GGA-PBEsol run on AcO6ScTe (#149) finished: lowest ω_opt(Γ) (< 0 if imaginary) = 90.64 cm⁻¹
GGA-PBEsol run on AgInSeTe (#160) finished: lowest ω_opt(Γ) (< 0 if imaginary) = 27.18 cm⁻¹
PET-OMAD-S (machine-learned potential) run on Hg3SeTe4Zn2 (#44) finished: lowest ω_opt(Γ) (< 0 if imaginary) = 17.48 cm⁻¹
GGA-PBEsol run on HfZr2TiN2 (Amm2) finished: lowest ω_opt(Γ) (< 0 if imaginary) = 47.50 cm⁻¹
PET-MAD-S 1.6 (machine-learned potential) run on YPd6Zn5 (Cmmm) finished: lowest ω_opt(Γ) (< 0 if imaginary) = 75.37 cm⁻¹
EAM (force field) run on FeCoPdNi (P4mm) finished: lowest ω_opt(Γ) (< 0 if imaginary) = 123.2 cm⁻¹
PET-OMat-S (machine-learned potential) run on Cu2PdSc2 (#139) finished: lowest ω_opt(Γ) (< 0 if imaginary) = 106.2 cm⁻¹
GGA-PBEsol run on MnNi2Cu (I4/mmm) finished: lowest ω_opt(Γ) (< 0 if imaginary) = 201.5 cm⁻¹
GGA-PBEsol run on GaNiTa (#107) finished: lowest ω_opt(Γ) (< 0 if imaginary) = 140.5 cm⁻¹
PET-OMat-S (machine-learned potential) run on Ag2Si4Y3 (#12) finished: lowest ω_opt(Γ) (< 0 if imaginary) = 54.71 cm⁻¹
GGA-PBEsol run on Cu4Ni (#139) finished: lowest ω_opt(Γ) (< 0 if imaginary) = 113.6 cm⁻¹
MACE-MPA-0 (machine-learned potential) run on OSc6Sn2 (#225) finished: lowest ω_opt(Γ) (< 0 if imaginary) = 109.2 cm⁻¹
GGA-PBEsol run on AgAl2CuSe4 (#121) finished: lowest ω_opt(Γ) (< 0 if imaginary) = 51.14 cm⁻¹
MACE-MPA-0 (machine-learned potential) run on Al4Ca2CuPd (#38) finished: lowest ω_opt(Γ) (< 0 if imaginary) = 105.0 cm⁻¹
SevenNet-l3i5 (machine-learned potential) run on FeGa2Al6 (P-62m) finished: lowest ω_opt(Γ) (< 0 if imaginary) = 67.58 cm⁻¹
PET-OMat-S (machine-learned potential) run on MgRhSb (#216) finished: lowest ω_opt(Γ) (< 0 if imaginary) = 161.9 cm⁻¹
PET-OMat-S (machine-learned potential) run on Ni4Rh5 (#139) finished: lowest ω_opt(Γ) (< 0 if imaginary) = 129.7 cm⁻¹
PET-OMat-S (machine-learned potential) run on RhCo (P-3m1) finished: lowest ω_opt(Γ) (< 0 if imaginary) = 74.80 cm⁻¹
GGA-PBEsol run on CMn2Sc2Si2 (#139) finished: lowest ω_opt(Γ) (< 0 if imaginary) = 104.8 cm⁻¹
GGA-PBEsol run on Fe2Co3Ni4 (C2/m) finished: lowest ω_opt(Γ) (< 0 if imaginary) = 172.1 cm⁻¹
GGA-PBEsol run on Ag2Al2Ba (#129) finished: lowest ω_opt(Γ) (< 0 if imaginary) = 42.48 cm⁻¹
GGA-PBEsol run on Ag2LaZn2 (#139) finished: lowest ω_opt(Γ) (< 0 if imaginary) = 79.64 cm⁻¹
PET-OMat-S (machine-learned potential) run on Ca3NiPd (#11) finished: lowest ω_opt(Γ) (< 0 if imaginary) = 55.00 cm⁻¹
GGA-PBEsol run on Al2BGaN4 (#82) finished: lowest ω_opt(Γ) (< 0 if imaginary) = 281.7 cm⁻¹